Calculated properties

bare Cu(111), one impact of a neutral 25 eV Xe atom, incident along the normal, aimed at a point 0.1 Å from the highest Cu atom, on a line that passes 0.10 Å from Cu at the top and 1.36 Å from Cu 2.1 Å below the top, slab at 0 K, at the moment of the greatest force on the projectile by r2SCAN+rVV10 on r2SCAN geometries (remark: not checked against measurements; one trajectory, not a mean) => E_pot − E_pot(slab at rest, projectile at ∞) 9.22 eV
isolated h-BN monolayer, one impact of a neutral 25 eV Ne atom, incident along the normal, on a line that passes 0.71 Å from B at the top and 0.73 Å from N at the top, slab at 0 K, at the moment of the greatest force on the projectile by r2SCAN+rVV10 on r2SCAN geometries (remark: not checked against measurements; one trajectory, not a mean) => E_pot − E_pot(slab at rest, projectile at ∞) 12.64 eV
amorphous SiO2 with 1.4 free OH per nm², one impact of a neutral 5 eV O atom, incident along the normal, aimed at a point 0.1 Å from the highest Si atom, on a line that passes 1.28 Å from O at the top and 1.96 Å from H 0.1 Å above the top, slab at 0 K, at the moment of the greatest force on the projectile by r2SCAN+rVV10 on r2SCAN geometries (remark: not checked against measurements; one trajectory, not a mean; a learned potential made the glass) => E_pot − E_pot(slab at rest, projectile at ∞) 2.48 eV
bare m-HfO2(-111) surface, one impact of a neutral 50 eV Ar atom, at 30° polar incidence onto a 0 K slab, trajectory passing 0.55 Å from Hf 1.2 Å below the top and 1.68 Å from O 0.6 Å below the top, evaluated at the projectile's force maximum by r2SCAN+rVV10 on r2SCAN geometries (remark: not checked against measurements; one trajectory, not a mean) => E_pot − E_pot(slab at rest, projectile at ∞) 36.83 eV